DFT results

We ran LDA (VWN) on a sheet of HfPtS2Se2 (space group Pm) (1 layer) and found that its theoretical band gap is 0.46 eV.